cubic O3SrZr (#221) was studied in HSE06, where its calculated smallest direct gap equals 5.249 eV.
Within GFN1-xTB (tight binding), MoS2Se2W (#156) (+1% biaxial strain in the (0001) plane) (remark: without LO-TO splitting) is found to have a highest zone-center phonon of 414 cm⁻¹.